Calculated properties

ordered Sr0.25Ca1.75Ni [P1], (100) in-plane biaxial strain of +4.5%, no out-of-plane cell relaxation; HSE06; mean density of states in a window of roughly ±0.4 eV centred on E_F: 0.596 states/eV per atom; strain-induced change in total energy: 18.42 meV atom⁻¹; average in-plane stress (σ_xx + σ_yy)/2 (tensile > 0): 1.898 GPa